Computed values

Compound & Symmetry & System & Theory & Remark & Result \\
\hline
pristine NiAl(110) & - & surface Al atom (bonded to 6 Ni and 2 Al, and to O of the adsorbate; 0.2 Å above the adsorbate-free surface's top heavy atom) beside intact adsorbed AlMe2(OiPr), coverage 1.08 × 10¹⁴ cm⁻² & RPBE ΔSCF on r2SCAN+rVV10 geometries & its lab check passed, but had no case like this & Al 2p3/2 core-level shift with respect to the substrate line 0.33 eV \\
Ge-Si bond oxidation in an aqueous medium with HO$_2$⁻ as the oxidant (SiGe represented by a GeH$_2$(SiH$_3$)-SiH$_3$ cluster) & - & stepwise oxidation mechanism, 2 additional explicit waters, etchant concentration 1 mol/L & B3LYP-D4/C-PCM & this method missed its lab check; ωB97M-V's barriers for Ge and SiGe are far above those from measured etch rates & rise in G at 25 °C evaluated between the same two points as the ωB97M-V barrier 56.7 kJ mol⁻¹ \\
otherwise unpassivated Si(001)-(2×1) & - & reaction Si2H5* → SiH2* + SiH3* (decomposition of an adsorbed fragment; the group's SiH3 moves to a surface Si atom that is three or more bonds from its site, and its Si atom bonds to a surface Si atom that is bonded to its site) at neighbouring atoms of two dimers in one row (Si-Si2H5 and Si-H), cell cross-section 2.36 nm² parallel to the surface & rev-vdW-DF2//r2SCAN+rVV10 & not checked against measurements; a bare dimer is flat rather than buckled in some state & energy of the products relative to the reactants -0.62 eV \\
the reaction H2* + Cl* → HCl* + H* on Ir(111) & - & - & RPBE//rev-vdW-DF2 & only an estimate, as no saddle converged & energy barrier measured from the isolated adsorbed reactants 0.28 eV \\
amorphous HfF$_4$ & - & ligand transfer F* + SiHCl(CH3)2 → Cl* + SiHF(CH3)2, which hands Cl to a top Hf atom (originally bonded to 6 F), simulation cell with a 1.39 nm² cross-section parallel to the surface & ωB97M-V//r2SCAN+rVV10 & r2SCAN+rVV10 missed its lab check on barriers; one site of one small amorphous model & activation energy E$_a$, referenced to the adsorbed state 0.64 eV; TS energy relative to separated reactants -0.24 eV; reverse barrier from the adsorbed products 0.86 eV; largest cumulative energy rise from any state to a later one on the reaction and desorption pathway 0.90 eV \\
hydroxylated α-Al$_2$O$_3$(0001) slab carrying 15.3 bridging OH groups per square nanometer of surface & - & C atom (bonded to H, O and 2 C; one of 4 alike) of intact adsorbed Hf(OiPr)4, coverage 0.73 × 10¹⁴ cm⁻² & PBEsol ΔSCF on r2SCAN+rVV10 geometries & not checked against measurements & core-level C 1s binding-energy shift (relative to C bonded to H, O and 2 C in gaseous Hf(OiPr)4) -0.95 eV \\
Ti(NH)Br$_4$* fragmentation step giving TiBr$_4$* + NH* on a TiN(100) slab with an N/Ti mixed termination & - & - & optB88-vdW//rev-vdW-DF2 & this method puts whole depositions too far uphill & reaction energy with each species adsorbed separately 0.30 eV \\
[In(C$_6$H$_4$O$_2$)$_2$(H$_2$O)$_2$]⁻ in aqueous solution & - & octahedral, singlet, ligand bound by 4 phenolic O; ligand, in any protonation state: catecholate & B3LYP-D4/C-PCM with 12 explicit outer waters & - & mean bond length from In to the ligand's phenolic O 2.153 Å; average In–OH₂ bond length 2.302 Å; hydrogen-bond number N$_{HB}$ (donor: solute, acceptor: outer waters) 4; number of hydrogen bonds accepted from outer-sphere water molecules 8 \\
AlH(a) → Al(a) + H(a) dissociation step on the Co(0001) facet & - & - & rev-vdW-DF2 & this method missed its lab check; the saddle is mainly another motion than the bond's breaking & reaction barrier measured from the adsorbed reactant 0.65 eV \\
InGaZnO$_4$ (indium gallium zinc oxide) & P2/m, #10 & Mg–Zn defect pair (Mg$_{Zn}$–Zn$_{Ga}$), Ga and Zn ordered in rows, charge 0, spin 1/2, about C1 symmetry, nucleus: O with 3 Zn at 1.98 to 1.99 Å and 1 Ga at 2.00 Å, 2.63 Å from the atom with the most spin & DD-PBE0 on HSE06 geometries & - & isotropic ¹⁷O hyperfine constant A$_{iso}$ -8.91 MHz; A$_{dip}$(¹⁷O) (A∥ = A$_{iso}$ + 2A_dip) -13.1 MHz; ¹⁷O NQCC -1.86 MHz; spin density integrated over the atom's Voronoi cell 0.074 electrons \\
pristine GaN(10$\bar{1}$0) & - & surface Ga atom (bonded to 3 N, and to O of the adsorbate; level with the adsorbate-free surface's top heavy atom; Ga-N 1.90 to 1.93 Å, Ga-adsorbate O 1.87 Å) beside reacted acetylacetone (enol) (split into C5H7O2 (on Ga) and H (on N)), coverage 1.01 × 10¹⁴ cm⁻² & HSE06 ΔSCF on r2SCAN+rVV10 geometries & its lab check passed, but had no case like this; its calibration, in a metal, may not carry over; other products may be lower & Ga 2p3/2 BE (vs. E$_{vac}$ of the adsorbate-free surface, one-point calibration to experiment) 1122.25 eV \\
HCHO adsorbed on bare RuAl(110) & - & coverage 1.00 per nm², intact & vdW-DF2 & - & shortest C_ads–Ru_surf bond distance 2.20 Å \\
β-Ga2O3 & C2/m & N on O's site next to a vacancy of Ga, charge -1, spin 1/2, on the Ga site with 4 O at a mean 1.84 Å and the O site with 3 Ga at a mean 1.87 Å, about C1 symmetry, nucleus: Ga with 5 O at 1.92 to 2.01 Å and 1 N at 2.12 Å, part of the defect, 2.12 Å from the atom with the most spin & PBEsol on HSE06 geometries & this charge is never the stable one; the isotropic part lacks core polarization & isotropic hyperfine parameter a(⁶⁹Ga) -46.3 MHz; b(⁶⁹Ga) (axial hf term, A∥ = a + 2b) -0.33 MHz \\
monoclinic HfO2 & P21/c & Te on O's site, on the O site with 3 Hf neighbours at a mean 2.08 Å, net spin 0 μB at charge 0 and 1 μB at charge -1 & r²SCAN & the host also self-traps holes; such energies were too low in their lab check & vertical optical emission energy, defect to valence band, charge -1 before capture 3.74 eV \\
isolated neutral Mn–Lu atom pair & - & zero of energy at infinitely separated atoms, lowest electronic state obtained & scalar-relativistic LDA & not checked against measurements & energy relative to the separated atoms at R = 2.2 Å -1.925 eV \\
amorphous Ta2O5 with 4.7 OH per nm² & - & reaction O-H* + Hf(MeCp)2Me(OMe) → O-Hf(MeCp)2Me* + MeOH (Hf(MeCp)2Me(OMe) = methoxo(methyl)bis(methylcyclopentadienyl)hafnium), 1.27 nm² cell, gas at 10 Pa & transition-state theory on ωB97M-V//r2SCAN+rVV10 & r2SCAN+rVV10 missed its lab check on sticking probabilities; one patch of a glass that a learned potential made; the adsorbed molecule has a nearly broken bond; the slab has a lower form; with estimated vibrations & log10(net TOF / s⁻¹) at 150 °C, without competing reactions 3.7; log10(net TOF / s⁻¹) at 250 °C, without competing reactions 4.1; log10(net TOF / s⁻¹) at 350 °C, without competing reactions 4.0; log10(net TOF / s⁻¹) at 450 °C, without competing reactions 3.7 \\
Si–O scission by 2 HF(aq) in the Si(OSiH$_3$)$_3$-OH cluster representing SiO$_2$ & - & 1 M pre-complexed etchant, +3 explicit H2O, associative route & r2SCAN-D4/SMD//B3LYP-D4 & this method missed its lab check & Gibbs free energy of association of the separated reactants into the reactant complex at 25 °C 22.5 kJ mol⁻¹; Gibbs free energy of the first transition state (Si-F bond formation) relative to the separated reactants at 25 °C 60.3 kJ mol⁻¹; free energy of intermediate 1 (adduct) at 25 °C with respect to the separated reactants 43.0 kJ mol⁻¹; Gibbs free energy of TS2 (2 H transfers) relative to the separated reactants at 25 °C 39.7 kJ mol⁻¹; ΔG of the second intermediate vs. separated reactants (adduct, 25 °C) 29.2 kJ mol⁻¹; G$_{rel}$ of the 3rd TS (Si-O bond-breaking step, T = 25 °C, zero at isolated reactants) 42.5 kJ mol⁻¹ \\
reaction [Ag(H$_2$O)$_5$]⁺ + C$_2$H$_3$O$_2$⁻ ⇌ [Ag(C$_2$H$_3$O$_2$)(H$_2$O)$_2$] + 3 H$_2$O in aqueous solution & - & ligand, in any protonation state: acetate & ωB97M-V/C-PCM//B3LYP-D4 with no outer waters & the same calculation in ωB97M-V/SMD missed its lab check; a structure keeps a stray imaginary mode & log stability constant (log₁₀ K) at 25 °C 6.2 \\
amorphous SiO2 with 4.1 OH per nm² & - & reaction O-H* + Ru(tmm)(CO)3 → O-Ru(CO)3(tmm·H)* (Ru(tmm)(CO)3 = tricarbonyl(trimethylenemethane)ruthenium) at a full inhibitor layer of (3-aminopropyl)triethoxysilane (bound by APTES + H* → SiC7H18NO2* + C2H6O; 1.4 per nm²), 1.45 nm² cell, gas at 10 Pa & transition-state theory on optB88-vdW//r2SCAN+rVV10 & not checked against measurements; an unconfirmed saddle; one patch of a glass that a learned potential made; the slab has a lower form; with estimated vibrations & common logarithm of the forward reaction rate coefficient (per second, from the adsorbed state) at 250 °C -6.1 \\
wurtzite-structure GaN containing 16.7 at.% zinc and 16.7 at.% germanium relative to total cations & - & relaxed lattice parameters and positions (zero stress), one Ga$_{32}$Zn$_8$Ge$_8$N$_{48}$ SQS, no configurational averaging & r2SCAN+rVV10 & - & mean Born effective charge of Ga, ⊥ c 2.67 e; mean c-axis Born effective charge of Ga 2.80 e; mean Born effective charge of Zn, ⊥ c 1.91 e; mean c-axis Born effective charge of Zn 2.03 e; mean Born effective charge of Ge, ⊥ c 3.12 e; mean c-axis Born effective charge of Ge 3.25 e \\
ion-pair production in the gas phase (e + YI$_2$(OH) → YI(OH)⁺ + I⁻ + e) & - & - & ωB97M-V//ωB97X-D3(BJ) & not checked against measurements & thermochemical threshold at 0 K 7.01 eV \\
amorphous In-Ga-Zn oxide (In:Ga:Zn = 2:1:3) & - & O atom (bonded to 3 In and 1 Zn at 2.07 to 2.37 Å), defect-free, quenched sample 2 & r²SCAN & such values missed their lab check; a learned potential made the glass & nuclear quadrupole coupling constant C_Q of ¹⁷O 2.79 MHz; η$_Q$ 0.29 \\
complexation of aqueous Ti(OH)$_4$(H$_2$O)$_2$ by C$_2$H$_2$O$_4$ to form Ti(C$_2$O$_4$)(OH)$_2$(H$_2$O)$_2$ plus 2 H$_2$O & - & ligand, in any protonation state: oxalate & ωB97M-V/SMD//B3LYP-D4 with 12 explicit outer waters & not checked against measurements, and ωB97M-V/SMD's mean absolute error on binding constants is 1.8 log units & log10(K$_{eq}$) at T = 25 °C 12.3; standard reaction Gibbs energy at 25 °C -70.4 kJ mol⁻¹ \\
C & Fd-3m & Br on C's site, charge +1, no free-carrier scattering, 1e20 defects/cm³ & r2SCAN + T-matrix and Boltzmann transport & this method missed its lab check on dopants that give free carriers & drop in κ$_{lat}$ at T = 300 K 82 %; 300 K thermal resistivity rise due to defects 2.0 m K/kW \\